Computed values

NbLu2NaO6 (R3) was studied in SOGGA (remark: doubtful), where its hole effective mass (harmonic mean over directions) equals 5.021 m₀.

ordered Zn0.25Hg0.75S (R3m) was studied in rSCAN (remark: doubtful: the gap is so narrow that the bands may be inverted), where its hole effective mass (harmonic mean over directions) equals 0.086 m₀.

Cd3CaO4 (Pmmm) was studied in hybrid DFT (HSE06) (remark: doubtful), where its hole effective mass (harmonic mean over directions) equals 0.735 m₀.

Within DFT (r2SCAN), LaBaH5 (C2/c) is found to have a hole effective mass (harmonic mean over directions) of 0.830 m₀.

BiSO3F (P21/m) was studied in N12, where its hole effective mass (harmonic mean over directions) equals 1.368 m₀.

Within DFT (PBEsol), PdCs2Se2 (Immm) is found to have a hole effective mass (harmonic mean over directions) of 1.014 m₀, a shear modulus (VRH average) of 11.04 GPa, a polycrystalline Young's modulus (Hill) of 29.38 GPa, an isotropic Poisson ratio (VRH) of 0.331 and a longitudinal acoustic velocity (polycrystalline average) of 2.778 km/s.

Hf2CaSrO6 (Imm2) was studied in mTASK (remark: doubtful), where its hole effective mass (harmonic mean over directions) equals 2.072 m₀.

Cd3MgSTe3 (P3m1) was studied in DFT-LDA, where its hole effective mass (harmonic mean over directions) equals 0.209 m₀.

In2Sc2Y3N7 (R-3m) was studied in EV93, where its hole effective mass (harmonic mean over directions) equals 0.447 m₀.

Within r2SCAN+D3(BJ), Al2Ge2O7 (C2/m) (remark: doubtful) is found to have a hole effective mass (harmonic mean over directions) of 1.759 m₀.

MgCa7SeSTe6 (Pm) was studied in DFT (r2SCAN), where its hole effective mass (harmonic mean over directions) equals 0.420 m₀ and its highest Gamma-point phonon wavenumber of the calculated cell equals 289.6 cm^-1.

Al7InAs5P3 (R3m) was studied in DFT (r2SCAN), where its hole effective mass (harmonic mean over directions) equals 0.326 m₀.

Cu4TiSe4 (I-42m) was studied in HLE17, where its hole effective mass (harmonic mean over directions) equals 1.245 m₀.

Within DFT (r2SCAN), InGa2P2As (Cm) is found to have a hole effective mass (harmonic mean over directions) of 0.182 m₀.

Within DFT (r2SCAN), Cs6OTe2 (Fm-3m) is found to have a hole effective mass (harmonic mean over directions) of 0.665 m₀.

Within r2SCAN+D3(BJ), Si2STe2Se (Cm) is found to have a hole effective mass (harmonic mean over directions) of 1.183 m₀, a highest Gamma-point phonon wavenumber of the calculated cell of 533.8 cm^-1 and a ΔH_mix relative to Si2SSe3 (Cm) and Si2STe3 (Cm) of 6.368 meV/atom.

Within DFT (PBEsol), ZnHgCdS3 (Cm) is found to have a hole effective mass (harmonic mean over directions) of 0.222 m₀, a shear modulus (VRH average) of 21.28 GPa, a polycrystalline Young's modulus (Hill) of 57.64 GPa, an isotropic Poisson ratio (VRH) of 0.354 and a longitudinal acoustic velocity (polycrystalline average) of 4.056 km/s.

AuSr2N (R-3m) was studied in HLE16 (remark: doubtful), where its hole effective mass (harmonic mean over directions) equals 2.820 m₀.

ordered Sn0.25Ge0.75Se (Pm) was studied in mTASK, where its hole effective mass (harmonic mean over directions) equals 0.395 m₀.

Within DFT (r2SCAN), SrNiTeO6 (P312) is found to have a hole effective mass (harmonic mean over directions) of 3.228 m₀.

Ba3Sb2S4Te2 (R-3m) was studied in BEEF-vdW, where its hole effective mass (harmonic mean over directions) equals 1.773 m₀.

Within HLE17, WPbBaO6 (P312) (remark: doubtful) is found to have a hole effective mass (harmonic mean over directions) of 5.723 m₀.

Within HLE16, ZnLiP (P63mc) is found to have a hole effective mass (harmonic mean over directions) of 0.326 m₀.

BiBa2I (R-3m) was studied in SG4, where its hole effective mass (harmonic mean over directions) equals 0.443 m₀, its shear modulus (VRH average) equals 11.63 GPa, its polycrystalline Young's modulus (Hill) equals 29.35 GPa, its elastic modulus C11 equals 39.95 GPa and its elastic modulus C12 equals 13.17 GPa.